Computed values

| Crystal | Symmetry | System | Method | Result |
|---|---|---|---|---|
| Ba2Sr2PbGeS8 | Pm | - | HSE06 | computed smallest direct gap 2.464 eV |
| Ti2Ni4ZnAl | P-3m1 | -2.4% uniaxial strain along [1-100] | PET-OMat-S (machine-learned potential) | energy relative to the unstrained cell 4.098 meV/atom; uniaxial stress, positive in tension -4.211 GPa |